According to r²SCAN+rVV10, the (10-1) surface of HgGeSe (P2_1/m) has a work function of 4.38 eV.

At the r²SCAN level, the (20-1) surface of Fe3Rh4 (C2/m) shows a work function of 4.42 eV.